- Mg6Ir(110) surface (space group Cmcm), terminated by Mg over 2 Mg: DFT (r2SCAN) outward displacement of the outermost Mg atoms relative to the slab centre -0.28 Å
- Mn2Nb2O7(021) surface (space group C2/m), terminated by O over O: r²SCAN+U outward displacement of the outermost O atoms relative to the slab centre -0.12 Å
- KC6O3NH2Cl2 (space group P-1), (010) surface, ending in O over H: r²SCAN+rVV10 outward displacement of the outermost O atoms relative to the slab centre -0.05 Å
- TbIrSi(101) surface (space group Pnma), terminated by Tb2Si over Ir: DFT (r2SCAN) outward displacement of the outermost Si atoms relative to the slab centre -0.12 Å, outward displacement of the outermost Tb atoms relative to the slab centre 0.01 Å